Computed values

crystal; symmetry; system; functional; remark; lowest stable charge [e]
α-Al2O3; R-3c; C on Al's site next to F on O's site; HSE06; "C_Al–F_O(-4) can rearrange into a lower defect; C_Al–F_O(-4) has rearranged away from the named sites; C_Al–F_O(-4) may not be converged; C_Al–F_O can rearrange into a lower defect; shallow levels aren't counted"; -4
monoclinic HfO2; P21/c, #14; nitrogen–copper complex (N_O–Cu_i); HSE06; "the host may rearrange around N_O–Cu_i(-2); shallow levels aren't counted"; -2
beta-Ga2O3; C2/m, #12; aluminum–vacancy complex (AlGa–VO); HSE06; shallow levels aren't counted; 0
ordered Hf0.5Zr0.5O2; Pc, #7; hafnium vacancy (VHf), ordered alloy; HSE06; "v_Hf can rearrange into a lower defect; shallow levels aren't counted"; -4
monoclinic ZrO2; -; nitrogen–vacancy complex (NO–VO); HSE06; shallow levels aren't counted; -1
c-In2O3; -; aluminum–magnesium complex (AlIn–MgIn); HSE06; shallow levels aren't counted; -1
rutile GeO2; -; silicon–vacancy complex (SiGe–VGe); HSE06; "Si_Ge–v_Ge(-4) may not be converged; Si_Ge–v_Ge can rearrange into a lower defect; shallow levels aren't counted"; -4
alpha-quartz SiO2; P3221, #154; arsenic–fluorine complex (As_Si–F_i); HSE06; "the host may rearrange around As_Si–F_i(-2); shallow levels aren't counted"; -2